Task: estimate the HSE06 result for an O vacancy in amorphous In-Ga-Zn oxide (In:Ga:Zn = 1:4:1) (remark: a learned potential made the glass; not checked against measurements).
Answer: standard deviation among samples of the long-range migration barrier measured from the deepest site, charge +2 0.35 eV

Q: What does HISS give for H interstitial in amorphous In-Ga-Zn-O (In:Ga:Zn = 10:1:1) (remark: a learned potential made the glass; the activation energy is too high, to judge by measurements)?
A: The standard deviation among samples of the long-range migration barrier measured from the deepest site, charge +1 is 0.20 eV.

Q: What does HSE06 give for interstitial H in amorphous In-Ga-Zn oxide (In:Ga:Zn = 4:2:3) (remark: a learned potential made the glass; the activation energy is too high, to judge by measurements)?
A: The standard deviation among samples of the long-range migration barrier measured from the deepest site, charge +1 is 0.19 eV.

Q: What does HISS give for V_O defect in amorphous InGaZnO₄ (remark: a learned potential made the glass; not checked against measurements)?
A: The standard deviation among samples of the long-range migration barrier measured from the deepest site, charge +2 is 0.21 eV.

Q: What does HSE06 (relaxed in HSE06) give for H interstitial in amorphous In-Ga-Zn-O (In:Ga:Zn = 3:1:2) (remark: a learned potential made the glass; the activation energy is too high, to judge by measurements)?
A: The standard deviation among samples of the long-range migration barrier measured from the deepest site, charge +1 is 0.16 eV.

Task: estimate the r²SCAN result for an O vacancy in amorphous In-Zn oxide (In:Zn = 1:1) (remark: a learned potential made the glass; not checked against measurements).
Answer: standard deviation among samples of the long-range migration barrier measured from the deepest site, charge +2 0.20 eV

Task: estimate the HSE06 result for V_O defect in amorphous In₂O₃ (remark: a learned potential made the glass; not checked against measurements).
Answer: standard deviation among samples of the long-range migration barrier measured from the deepest site, charge +2 0.20 eV

Q: What does HISS give for hydrogen interstitial defect in a-In-Ga-O, In/Ga = 2/1 (remark: a learned potential made the glass; the activation energy is too high, to judge by measurements)?
A: The standard deviation among samples of the long-range migration barrier measured from the deepest site, charge +1 is 0.17 eV.

Q: What does HISS give for O-vacancy defect in a-In-Ga-Zn-O of metal composition In:Ga:Zn = 4:1:1 (atomic) (remark: a learned potential made the glass; not checked against measurements)?
A: The standard deviation among samples of the long-range migration barrier measured from the deepest site, charge +2 is 0.30 eV.

Task: estimate the r²SCAN result for V_O defect in amorphous In-Zn oxide, In/Zn = 1/3 (remark: a learned potential made the glass; not checked against measurements).
Answer: standard deviation among samples of the long-range migration barrier measured from the deepest site, charge +2 0.24 eV

Q: What does HSE06 give for H_i in amorphous Ga₂O₃ (remark: a learned potential made the glass; the activation energy is too high, to judge by measurements)?
A: The standard deviation among samples of the long-range migration barrier measured from the deepest site, charge +1 is 0.14 eV.

Q: What does HSE06 (relaxed in HSE06) give for H interstitial in amorphous In-Ga-Zn-O (In:Ga:Zn = 1:2:1) (remark: a learned potential made the glass; the activation energy is too high, to judge by measurements)?
A: The standard deviation among samples of the long-range migration barrier measured from the deepest site, charge +1 is 0.16 eV.

Task: estimate the HSE06 (relaxed in HSE06) result for V_O defect in amorphous In-Zn oxide, In/Zn = 2/1 (remark: a learned potential made the glass; not checked against measurements).
Answer: standard deviation among samples of the long-range migration barrier measured from the deepest site, charge +2 0.19 eV

Q: What does HISS give for V_O defect in amorphous In-Ga oxide, In/Ga = 3/1 (remark: a learned potential made the glass; not checked against measurements)?
A: The standard deviation among samples of the long-range migration barrier measured from the deepest site, charge +2 is 0.33 eV.

Task: estimate the HSE06 result for H interstitial in amorphous In-Ga-Zn-O (In:Ga:Zn = 2:3:1) (remark: a learned potential made the glass; the activation energy is too high, to judge by measurements).
Answer: standard deviation among samples of the long-range migration barrier measured from the deepest site, charge +1 0.08 eV